Calculated properties

| Formula | Space group | Case | Theory | Average distance between the defect P atom and 3 neighboring P atoms (64-site supercell, single k-point) [Å] | Total spin magnetic moment [μB] |
|---|---|---|---|---|---|
| zinc-blende InP | F-43m | Cd on In's site next to P on In's site, charge -1, C1 symmetry | DFT-r2SCAN | 2.255 | 0 |